Calculated properties

C diffusion along the Σ5 (210)[001] symmetric tilt grain boundary in fcc Au was studied in RPBE (remark: the same calculation in r2SCAN missed its lab check), where its segregation energy from the energetically most favorable site in bulk gold (negative if exothermic) equals -0.59 eV.